Within harmonic transition-state theory on rev-vdW-DF2, the surface reaction Al(CH₂CHCH₂)(CH₃)_ads → Al(CH₃)_ads + CH₂CHCH₂_ads at the Al/Ir-terminated (110) surface of IrAl (remark: this method missed its lab check on barriers) is found to have a log10 k_f(200 °C) in s⁻¹ of 10.3, a log10 k_f(300 °C) in s⁻¹ of 10.7, a log10 k_f(400 °C) in s⁻¹ of 11.0 and a lg(k_rev/s⁻¹) at 300 °C, site-normalised, unit coverages of 5.2.
the surface reaction N(CH₃)₂_ads → CH₃NCH₂_ads + H_ads on single-crystal Mo(110) was studied in harmonic transition-state theory on r2SCAN+rVV10//rev-vdW-DF2 (remark: the same calculation in rev-vdW-DF2 missed its lab check on barriers), where its log10 k_f(200 °C) in s⁻¹ equals 7.3, its log10 k_f(300 °C) in s⁻¹ equals 8.3, its log10 k_f(400 °C) in s⁻¹ equals 8.9 and its lg(k_rev/s⁻¹) at 300 °C, site-normalised, unit coverages equals -0.5.
Within harmonic transition-state theory on rev-vdW-DF2, the surface step CoH* + H* → Co* + H₂* over Si-terminated CoSi₂(111) (remark: this method missed its lab check on barriers; probably too high; only an estimate, as no saddle converged) is found to have a base-10 logarithm of the per-site forward rate constant in s⁻¹ at 200 °C and unit coverages of 9.6, a base-10 logarithm of the per-site forward rate constant in s⁻¹ at 300 °C and unit coverages of 10.7, a base-10 logarithm of the per-site forward rate constant in s⁻¹ at 400 °C and unit coverages of 11.5 and a lg(k_rev/s⁻¹) at 300 °C, site-normalised, unit coverages of 12.2.
Within harmonic transition-state theory on rev-vdW-DF2, the formation of CH₃* and H* from CH₄* on the Al/Ni-terminated NiAl(110) slab with Al preadsorbed at an areal density of 12.8 nm⁻² (A = 0.94 nm²) (remark: this method missed its lab check on clean surfaces' barriers) is found to have a log10 k_f(200 °C) in s⁻¹ of -4.8, a log10 k_f(300 °C) in s⁻¹ of -2.2, a log10 k_f(400 °C) in s⁻¹ of -0.4 and a reactive sticking coefficient at 300 °C (log10) of -13.3.
Within harmonic transition-state theory on r2SCAN+rVV10//rev-vdW-DF2, RuF₅* + AlCl₂* -> RuF₄* + AlCl₂F* on Al-terminated RuAl (100) (remark: the same calculation in rev-vdW-DF2 missed its lab check on barriers) is found to have a base-10 logarithm of the per-site forward rate constant in s⁻¹ at 200 °C and unit coverages of 5.5, a base-10 logarithm of the per-site forward rate constant in s⁻¹ at 300 °C and unit coverages of 6.8, a base-10 logarithm of the per-site forward rate constant in s⁻¹ at 400 °C and unit coverages of 7.8 and a lg(k_rev/s⁻¹) at 300 °C, site-normalised, unit coverages of -17.5.
the reaction Hhfac* → hfac* + H* on Al-terminated θ-CuAl2(001) (Hhfac: hexafluoroacetylacetone (enol), hfac: hexafluoroacetylacetonate) was studied in harmonic transition-state theory on RPBE//rev-vdW-DF2, where its log10 k_f(200 °C) in s⁻¹ equals 7.5, its log10 k_f(300 °C) in s⁻¹ equals 8.5, its log10 k_f(400 °C) in s⁻¹ equals 9.3 and its reactive sticking coefficient at 300 °C (log10) equals 0.0.
the reaction CHCO* → CHC* + O* on Rh(111) was studied in harmonic transition-state theory on RPBE//rev-vdW-DF2, where its log10 k_f(200 °C) in s⁻¹ equals -10.0, its log10 k_f(300 °C) in s⁻¹ equals -6.1, its log10 k_f(400 °C) in s⁻¹ equals -3.3 and its lg(k_rev/s⁻¹) at 300 °C, site-normalised, unit coverages equals -0.9.
the surface reaction CH₃C(CH)NC_ads → CH₃CCH_ads + CN_ads at the Ni/Si-terminated (111) surface of NiSi was studied in harmonic transition-state theory on optB88-vdW//rev-vdW-DF2 (remark: the same calculation in rev-vdW-DF2 missed its lab check on barriers; the surface itself rearranges), where its log10 k_f(200 °C) in s⁻¹ equals 6.6, its log10 k_f(300 °C) in s⁻¹ equals 7.8 and its log10 k_f(400 °C) in s⁻¹ equals 8.7.
Within harmonic transition-state theory on optB88-vdW//rev-vdW-DF2, the reaction SiCH3* → CH3* + Si* on Si-terminated tetragonal WSi2(112) (remark: the same calculation in rev-vdW-DF2 missed its lab check on barriers) is found to have a log10 k_f(200 °C) in s⁻¹ of 0.8, a log10 k_f(300 °C) in s⁻¹ of 2.9, a log10 k_f(400 °C) in s⁻¹ of 4.4 and a lg(k_rev/s⁻¹) at 300 °C, site-normalised, unit coverages of -0.7.
the reaction TaH(Cp)* → TaH* + (Cp)* on Si-terminated TaSi2(10-12) was studied in harmonic transition-state theory on optB88-vdW//rev-vdW-DF2 (remark: the same calculation in rev-vdW-DF2 missed its lab check on barriers), where its log10 k_f(200 °C) in s⁻¹ equals -16.3, its log10 k_f(300 °C) in s⁻¹ equals -11.2 and its log10 k_f(400 °C) in s⁻¹ equals -7.6.
the elementary step Ti(NH)Cl₃* → TiNCl₃* + H* at the N/Ti-terminated (100) surface of TiN was studied in harmonic transition-state theory on r2SCAN+rVV10//rev-vdW-DF2 (remark: the same calculation in rev-vdW-DF2 missed its lab check on barriers), where its log10 k_f(200 °C) in s⁻¹ equals -3.1, its log10 k_f(300 °C) in s⁻¹ equals -0.4, its log10 k_f(400 °C) in s⁻¹ equals 1.5 and its lg(k_rev/s⁻¹) at 300 °C, site-normalised, unit coverages equals 6.5.
Within harmonic transition-state theory on optB88-vdW//rev-vdW-DF2, NH* → H* + N* on Al-terminated Al₃Ti(110) (remark: the same calculation in rev-vdW-DF2 missed its lab check on barriers) is found to have a log10 k_f(200 °C) in s⁻¹ of 0.7, a log10 k_f(300 °C) in s⁻¹ of 2.9, a log10 k_f(400 °C) in s⁻¹ of 4.5 and a lg(k_rev/s⁻¹) at 300 °C, site-normalised, unit coverages of 5.4.